Pb$_{5}$S$_{2}$Se$_{2}$Te (I4mm), I4mm order with 20% unlike pairs / GGA-PBE / energy relative to the I4mm ordering with 60% unlike pairs -1.204 meV per atom